Simulation summary

| Formula | Symmetry | System | Functional | Remark | Result |
|---|---|---|---|---|---|
| Rb3FeO3 | C2/m | - | r²SCAN+SOC | - | orbital magnetic moment of iron with spins along [2 0 −1] 0.017 Bohr magnetons; m_L(Fe) with the spin axis along [0.58 0 1] 0.017 Bohr magnetons |
| Y3O4Br | Cmcm | - | r²SCAN | - | hole-polaron mass m_pol 8.9 m_e |
| MoPt2Au | P4/mmm | gold-197 Mössbauer spectra | r²SCAN | - | Au quadrupole splitting 1.05 mm/s; electric field gradient V_zz at Au 9.93 ×10²¹ V/m²; EFG asymmetry parameter η at the Au site 0.00 |
| Mg2SbSe | R-3m | - | r²SCAN | - | daylight transmittance of a 10 nm film 56 % |
| Ba2Ni2In | C2/m | - | r²SCAN+rVV10 | - | electric field gradient V_zz at Ba -5.27 ×10²¹ V/m²; EFG asymmetry parameter η at the Ba site 0.55; absolute value of eQV_zz/h at the barium nucleus 30.1 MHz; highest nuclear quadrupole resonance frequency of barium 15.8 MHz; electric field gradient V_zz at Ni 4.47 ×10²¹ V/m²; EFG asymmetry parameter η at the Ni site 0.01 |
| α-Bi2Ti4O11 | - | Nb-for-Ti substitution, site 8f at 0.05 0.25 0.64 | r²SCAN with HSE06 band edges | - | (-1/+1) defect level above the top of the valence band 3.46 eV; (-1/+1) defect level below the bottom of the conduction band 0.13 eV |
| Sn5TeSe4 | C2/m | electrons | r²SCAN+SOC | The undoped crystal's own electrons and holes change the coefficient by 10 μV/K or more up to 10¹⁸ per cm³ at 300 K, up to 10¹⁹ at 600 K and up to 10²⁰ at 900 K, and the second set's often at heavier doping and lower temperature too. Those values hang on the gap, and on giving electrons and holes the same relaxation time. r2SCAN usually makes a gap too narrow. HSE06 gives these bands a gap of 0.14 eV | absolute Seebeck coefficient S(T = 600 K) at doping level N = 1e+21 cm⁻³ -65 μV K⁻¹ |
| NbNiIrGa | I-4m2 | - | r²SCAN+SOC | - | m_orb(Nb) for M ∥ c 0.011 Bohr magnetons; m_orb(Ni) for M ∥ c 0.032 Bohr magnetons; m_orb(Ir) for M ∥ c 0.029 Bohr magnetons; orbital contribution to the Ir magnetic moment with spins oriented along the a axis 0.002 Bohr magnetons |
| ScTa6Cl18 | R-3 | - | HSE | - | calculated lowest direct bandgap 0.71 eV; calculated band gap with SOC 0.69 eV |
| Fe3Sn2Ge | P6/mmm | - | r²SCAN+SOC | - | magnetocrystalline anisotropy constant 0.074 MJ/m³; MCA energy 0.016 meV per magnetic atom |
| VF3 | C2/c | - | r²SCAN+U shifted to the HSE06 gap | - | index of refraction at 589 nm approximately perpendicular to the bc-plane 1.67 |
| TiSi2(010) [Cmcm] deposited on TbTe(100) | - | - | r²SCAN+rVV10 | the work of separation and contact potential missed their lab checks | work of separation 1.82 J m-2; V_CPD 1.52 eV |
| Cu2BeGeS4 | I-42m | neutral vacant Ge site, Ge-rich | r²SCAN | ends as Be on Ge's site beside a vacancy of Be | ΔE_f 1.9 eV |
| Hf2TlC MAX phase | - | p-type conduction | HSE06+SOC | - | absolute Seebeck coefficient S(T = 300 K) at doping level N = 1e+20 cm⁻³ 2 μV K⁻¹; absolute Seebeck coefficient S(T = 300 K) at doping level N = 1e+21 cm⁻³ 6 μV K⁻¹ |
| Zr5GeSb3 | P6_3/mcm | neutral vacant Sb site, Sb-rich | r²SCAN | ends as Ge on Sb's site beside a vacancy of Ge | ΔE_f 1.2 eV |
| MnNiGa2 | P4/mmm | - | r²SCAN+SOC | - | m_orb(Mn) for M ∥ c 0.018 Bohr magnetons; orbital contribution to the Mn magnetic moment with spins oriented along the a axis 0.011 Bohr magnetons |
| V3MnFe2 | P4/mmm | - | r²SCAN+SOC | - | magnetocrystalline anisotropy constant 0.079 MJ/m³; MCA energy 0.0065 meV per magnetic atom; anisotropy field B_a 0.71 T; magnetic hardness parameter √(K/(μ₀M_s²)) 1.12; theoretical maximum energy product 16 kJ/m³ |
| BaMo3O10 | P2_1/c | p-type conduction | r²SCAN+SOC | The holes are so heavy that they may hop rather than move in bands, which the calculation assumes | peak thermoelectric power factor per relaxation time at 300 K 3.9 ×10¹⁰ W/(m K² s) |
| ZnInGaO4 | R3m | Sn-for-Zn substitution, in the growth that favours it most | r²SCAN with HSE06 band edges | further charges may be stable | formation energy at the VBM for charge state 0 1.08 eV |
| t-ZrO2 | - | Ag interstitial, in the growth that favours it most | r²SCAN with HSE06 band edges | - | formation energy at the VBM for charge state +3 -1.11 eV; formation energy at the VBM for charge state +2 0.43 eV |
| MgZnSn2As4 | I-4 | O-for-As substitution | HSE | further charges may be stable | (-1/+1) defect level above the top of the valence band 0.69 eV; (-1/+1) defect level below the bottom of the conduction band 0.29 eV |
| ordered GeSe0.5S0.5 | Pmc2_1 | N-for-Se substitution | HSE | further charges may be stable | (-1/0) defect level above the top of the valence band 0.18 eV; (-1/0) defect level below the bottom of the conduction band 1.38 eV |
| Cs2AuBr4 | P4/mmm | - | r²SCAN+rVV10 | - | electric field gradient V_zz at Au 21.1 ×10²¹ V/m²; EFG asymmetry parameter η at the Au site 0.00 |
| P63mc CdS(11-20) on I-42d SiO2(110) | - | - | r²SCAN+rVV10 with HSE06 band edges | this method missed its lab check | E_v(CdS) - E_v(SiO2) 3.47 eV; E_c(CdS) - E_c(SiO2) -2.17 eV |
| Cs3Bi2Br9 | P-3m1 | Gd-for-Bi substitution, in the growth that favours it most | r²SCAN+rVV10 with HSE06 band edges | further charges may be stable | formation energy at the VBM for charge state 0 0.12 eV |
| tetragonal K2SnCl6 | - | electron transport | HSE06+SOC | - | absolute Seebeck coefficient S(T = 900 K) at doping level N = 1e+21 cm⁻³ -55 μV K⁻¹ |
| Rb3PaPu2Se6 | C2/m | - | r²SCAN+rVV10 | - | mean Rb Bader volume 28.6 Å³; mean Pa Bader volume 22.1 Å³; mean Pu Bader volume 22.9 Å³; mean Se Bader volume 38.1 Å³ |
| HfTi2IrAu2Al3 | Amm2 | iridium-193 Mössbauer spectra | r²SCAN | - | Ir quadrupole splitting -2.29 mm/s; electric field gradient V_zz at Ir -14.7 ×10²¹ V/m²; EFG asymmetry parameter η at the Ir site 0.26 |
| CaMn2B6 | Immm | - | r²SCAN+SOC | - | magnetocrystalline anisotropy constant 0.11 MJ/m³; MCA energy 0.029 meV per magnetic atom |
| Ta3Nb4Co6 | R-3m | - | r²SCAN+SOC | - | m_L(Co) with the spin axis along [1 0.50 −0.49] 0.068 Bohr magnetons |
| TlAgHg2Cl8 | P-1 | - | r²SCAN+rVV10 | - | electric field gradient V_zz at Hg -41.7 ×10²¹ V/m²; EFG asymmetry parameter η at the Hg site 0.18 |
| KAuCl2 | R-3m | - | r²SCAN+rVV10 | - | electric field gradient V_zz at Au -38.4 ×10²¹ V/m²; EFG asymmetry parameter η at the Au site 0.00 |